Simulation summary

formula & space group & case & method & electrons' deformation potential [eV] \\
\hline
monoclinic Cd$_{2}$Zn$_{2}$Te$_{3}$Se & C2 & - & strained cells' levels (r²SCAN, without spin-orbit coupling) & 5.6 \\
trigonal NaBiGeTe$_{3}$ & P3m1 & - & strained cells' levels (r²SCAN, without spin-orbit coupling) & 3.7 \\
rhombohedral NaCd$_{4}$P$_{3}$ & R$\bar{3}$m & - & strained cells' levels (r²SCAN, without spin-orbit coupling) & 3.9 \\
tetragonal Cd$_{2}$TeSe & P$\bar{4}$m2 & temperature: 300, bands: hse06, carriers: electrons, doping: 19 & strained cells' levels (r²SCAN, without spin-orbit coupling) & 4.1 \\
rhombohedral HgGa$_{4}$As$_{4}$Se & R3m & - & strained cells' levels (r²SCAN, without spin-orbit coupling) & 8.0 \\
Ag2ZnSiTe4 & I-42m & - & strained cells' levels (r²SCAN, without spin-orbit coupling) & 5.0 \\
tetragonal CuHg$_{2}$AlTe$_{4}$ & I$\bar{4}$ & temperature: 300, bands: hse06, carriers: electrons, doping: 19 & strained cells' levels (r²SCAN, without spin-orbit coupling) & 6.2 \\
orthorhombic Na$_{2}$AgSb & Cmcm & - & strained cells' levels (r²SCAN, without spin-orbit coupling) & 1.7 \\